First-principles data

Calculations on NV⁻ in diamond at (+1, +1, +1)% strain, 2.5% ¹³C with r2SCAN hyperfine tensors in a cluster-correlation expansion (single nuclei) yield a T2* of 0.468 µs.
With r2SCAN hyperfine tensors in a cluster-correlation expansion, we obtain for the OV⁰ defect in cubic SiC strained by (−1, −1, 0)% with isotopic abundances of 1.13% for ¹³C and 0.5% for ²⁹Si a T2* of 3.24 µs and a spin–spin relaxation time T2 (Hahn echo) of 2.74 ms.